[MS-B86bl] CdO (space group Fm-3m), +2.4% biaxial strain in the (001) plane: N(E) within ~0.2 eV of EF = 0.172 states/eV per atom, average vF = 2.227 10⁵ m/s, energy difference ΔE with respect to the unstrained lattice = 7.546 meV atom⁻¹, mean biaxial stress (tension positive) = 3.668 GPa